DFT results

[transition-state theory on rev-vdW-DF2//r²SCAN+rVV10 (no better than guessing on published processes)] clean Co(0001) vs. SiOCH modelled as methylated a-SiO2 with 2.8 Si-CH3/nm² and 1.4 OH/nm², initial uptake of bis(ethylcyclopentadienyl)ruthenium after the inhibitor bis(dimethylamino)dimethylsilane (100 Pa; a full layer wherever it stays), 10 Pa precursor partial pressure (remark: this method missed its lab check on sticking probabilities; first steps on ideal surfaces, not a film's selectivity; one patch of a glass that a learned potential made; the slab may have a lower form; this approach missed its lab check on selectivity; uptake on Co(0001) may be too high; uptake on SiOCH may be too high): log10 of the relative uptake rate on Co(0001) versus SiOCH at 150 °C = 28.1, log10 of the relative uptake rate on Co(0001) versus SiOCH at 250 °C = 21.5, log10 of the relative uptake rate on Co(0001) versus SiOCH at 350 °C = 17.3